Calculated properties

w-AlN, Al-site Ag, charge 0, spin 1, about C1 symmetry, nucleus: Al with 4 N at 1.87 to 1.89 Å, 1.87 Å from the atom with the most spin, the higher in axial coupling's size of 2 such by PBEsol on HSE06 geometries -> ²⁷Al nuclear quadrupole coupling constant (NQCC) -2.73 MHz, ∫(ρ↑ − ρ↓) dV over the atom's Voronoi cell 0.005 electrons